PBEsol predicts that tetragonal Ag5Cu (space group P4/mmm, no. 123) has a B0 of 125 GPa.
PET-OMat-S (machine-learned potential) predicts that Co8Sn (space group I4/mmm) has a B0 of 162 GPa.
PBEsol predicts that trigonal ordered Hg0.25Zn0.75Te (space group P3m1, no. 156) has a B0 of 47 GPa.
PET-MAD-S 1.6 (machine-learned potential) gives Au5In (space group P-6m2) a B0 of 105 GPa.
HSE06 predicts that tetragonal BaY2Ag3 (space group P4/mmm, no. 123) has a B0 of 47 GPa.
SevenNet-0 (machine-learned potential) predicts that Ag8Ge (space group I4/mmm) has a B0 of 89 GPa.
PBEsol gives tetragonal Hg4S2SeTe (space group I-42m, no. 121) a B0 of 52 GPa.
r²SCAN predicts that monoclinic HfAg2In (space group P2/m, no. 10) (remark: doubtful) has a B0 of 98 GPa.
HSE06 predicts that tetragonal Ba10CaLa (space group I4/mmm, no. 139) has a B0 of 8 GPa.
MACE-MPA-0 (machine-learned potential) predicts that trigonal Be2CdZnO4 (space group P3m1, no. 156) has a B0 of 137 GPa.
BEEF-vdW gives rhombohedral Cs2TeN2 (space group R-3m, no. 166) a B0 of 11 GPa.
PBEsol predicts that BaSr2Si6 (space group R-3) has a B0 of 59 GPa.